With CCSD(T)//ωB97X-D3(BJ), we obtain for the gas-phase dissociation GaHEt2 → GaHEt + C2H5 (remark: not checked against measurements) a bond dissociation energy at 0 K of 3.05 eV.
Calculations on an In atom (bonded to 6 O; 2.99 Å from the defect) at an O vacancy holding two H (charge 0; as two H on metals; the missing O was bonded to 3 In; nearest metals In at 1.9 Å, In at 2.1 Å, In at 2.1 Å, In at 3.7 Å and In at 3.7 Å) in amorphous InGaO_x (In/Ga = 3/1) with HSE06 on r²SCAN geometries (remark: such values missed their lab check, which had only other elements; a learned potential made the glass) yield a quadrupole coupling C_Q of ¹¹⁵In of 193 MHz.
Calculations on the reaction OH* + PhPO3H2 → C6H6O3P* + H2O (PhPO3H2 = phenylphosphonic acid) on a-SiO2 with a surface OH coverage of 4.1 per nm² (10 Pa gas pressure, 1.45 nm² cell) with transition-state theory on rev-vdW-DF2//r²SCAN+rVV10 (remark: not checked against measurements; one patch of a glass that a learned potential made; the slab has a lower form) yield a Arrhenius activation energy of desorption of the gaseous product (250 °C) of 0.53 eV and a log10 of the rate constant of desorption of the gaseous product in s⁻¹ (250 °C) of 10.2.
With r²SCAN+rVV10 with PBEsol's Born charges and ε∞, we obtain for rutile TiO2–SnO2 with (001) superlattice ordering (7 and 1 cation planes in turn, stress-free, space group Pmna, the ideal rutile cell's axes a ≤ b, single domain at 0 K and fixed strain) (remark: this method missed its lab check; undoped rutile TiO2 comes out much too soft) a mean static permittivity of 203, a static permittivity normal to the layers of 207, a static permittivity along a of 202, a static permittivity along b of 202 and a static permittivity along c of 207.
Calculations on Ca(i) diffusion in monoclinic O2Zr (path: the lowest for long-range travel within one plane, charge +2) with r2SCAN (remark: a rival form or path lies close; not checked against measurements) yield a migration volume (positive if pressure raises the barrier) of 6.8 Å³, a slope of the migration barrier with tensile biaxial strain in the (001) plane of -9 meV/% and a slope of the migration barrier with tensile strain under uniaxial stress along [100] of -17 meV/%.
Calculations on ZrO2 (Pca2₁) doped with Ce at 12.5% of the cation sublattice ((001) thin film under -2% epitaxial strain, equal biaxial, one Zr28Ce4O64 SQS supercell, single-domain, Cartesian 1 along the longest lattice vector of the polar cell, 3 along +P with fluorite as the zero of polarization) with LDA (remark: not checked against measurements) yield a piezoelectric constant d33,f of a clamped film (along its normal) of -2.78 pm/V.
With r²SCAN+rVV10//rev-vdW-DF2, we obtain for the reaction MoH* + H* → Mo* + H2* on Mo(111) (remark: this method puts whole depositions too far uphill) a reaction energy (each species adsorbed separately) of 1.13 eV.
Calculations on an O atom (neighbours Ga at 1.83 Å (which has 4 O), Zn at 1.89 Å (4 O), Ga at 2.00 Å (4 O), In at 2.65 Å (6 O); 2.06 Å from the defect) at an O vacancy (charge +2; the missing O was bonded to 2 Ga and 1 Zn; nearest metals Ga at 1.9 Å, Zn at 1.9 Å, Ga at 2.0 Å, Zn at 3.2 Å and Zn at 3.3 Å) in amorphous InGaZnO4 (cooled at 3 K/ps) (1 eV broadening, energy scale calibrated to ZnO's measured peak) with r²SCAN with a full core hole (remark: such values missed their lab check; a learned potential made the glass) yield an onset of the O K-edge absorption (where the cross-section reaches 0.25 Mb) of 532.54 eV, a centroid of the O K-edge absorption (over 528 to 548 eV) of 538.61 eV, a peak energy of the O K-edge absorption (1st of 2 peaks) of 534.6 eV and a peak energy of the O K-edge absorption (2nd of 2 peaks) of 543.9 eV.
Calculations on the etch step (*Si)2(*SiH)Si(NH2) + H2O(g) + H2O(g) → (*Si)(*SiH)Si(NH2)(OH) + *SiH + H2O(g) (H2O breaking the Si-Si back bond, with a second H2O as the proton's relay) on Si(100)-(2×1), with one NH2 and one H on each dimer, and every NH2 on the same side of the row (1.18 nm² cell) with r²SCAN+rVV10 yield a change in the cell's outward dipole (at the transition state, from the surface before the step) of 0.25 e Å and a change in the cell's outward dipole (after the step, with any gaseous product gone, from the surface before the step) of 0.01 e Å.
With rev-vdW-DF2//r²SCAN+rVV10, we obtain for Si3H8 adsorbed on a-Si3N4 surface bearing 4.3 NH2 groups and 4.3 NH groups per nm² (lateral cell area: 1.16 nm²) (remark: not checked against measurements; one patch of a glass that a learned potential made; the slab has a lower form) a molecular adsorption energy (negative if bound) of -0.53 eV.
Calculations on a shorted capacitor of polar (Pca21) Hf0.5Zr0.5O2 (001) between Mo(110) electrodes (8 cation planes thick, ordered alloy, bcc Mo strained to fit the film, abrupt single-domain model, polarization counted from cubic fluorite, polarized from bottom to top, with one O vacancy between cation planes 2 and 3 from the bottom, on a site that is threefold in the bulk, one per 79 Å², neutral cell, planes counted from the interface that the polarization points away from) with r²SCAN+rVV10 (remark: not checked against measurements) yield a mean cation Bader charge in cation plane 7 of 2.66 e and a mean cation Bader charge in cation plane 8 of 2.25 e.
With HSE06-D3(BJ) on r²SCAN+rVV10 geometries, we obtain for a bilayer of GaSe-type In2SSe (S-In-In-Se from the bottom) on InSe in AbbA CaaC stacking (sites lettered from the bottom, anions in capitals, strained to a common lattice) (remark: not checked against measurements; sensitive to the layer spacing, which this method didn't relax) an energy relative to AbbA BccB stacking of 0.67 meV per unit cell.
With r²SCAN+rVV10, we obtain for tetragonal (P42/nmc) HfO2:Al with Al at a cation-site fraction of 12.5% and compensating V_O at an O-site fraction of 3.12% (on a (001) polar-phase template at +2% epitaxial strain, in its own energetically favored orientation, one Hf28Al4O62 quasirandom configuration) (remark: the tetragonal cell is distorted, and is tetragonal only on average) a mean Born effective charge of Al of 3.08 e, a mean Born effective charge of Hf of 5.09 e and a mean Born effective charge of O of -2.50 e.
With transition-state theory on HSE06-D3(BJ)//r²SCAN+rVV10, we obtain for butylphosphonic acid adsorbed on amorphous HfO2 with 6.7 OH per nm² (1.19 nm² cell) (remark: not checked against measurements; one patch of a glass that a learned potential made) a Arrhenius activation energy of molecular desorption (250 °C) of 2.32 eV, a log10 of the rate constant of molecular desorption in s⁻¹ (150 °C) of -6.8, a log10 of the rate constant of molecular desorption in s⁻¹ (250 °C) of -1.5, a log10 of the rate constant of molecular desorption in s⁻¹ (350 °C) of 2.1 and a log10 of the rate constant of molecular desorption in s⁻¹ (450 °C) of 4.6.
Calculations on CaTiO3 with the perovskite structure ((110)-oriented film under 0% biaxial strain, space group P-1) with r²SCAN+rVV10 (remark: not checked against measurements) yield an effective coordination number of Ti of 6, a largest displacement of Ti from its ideal site of 0.00 Å and a largest displacement of O from its ideal site of 0.44 Å.
With DD-PBE0 on HSE06 geometries, we obtain for a vacancy of Mg next to interstitial H in MgO in Fm-3m (charge 0, spin 1/2, about C4v symmetry, nucleus: Mg with 6 O at 2.01 to 2.23 Å, 2.23 Å from the atom with the most spin) (remark: HSE06, which gave the structure, may spread the hole too far; the isotropic part lacks core polarization) an isotropic ²⁵Mg hyperfine coupling a of 5.13 MHz and an axial ²⁵Mg hyperfine coupling b (A∥ = a + 2b) of -0.93 MHz.